Calculated properties

We ran hybrid DFT (HSE06) on BiMo2O7(O3) (P2_1/m) and found that its maximum absolute local magnetic moment on O (atomic-sphere integration) is 0.31 μ_B.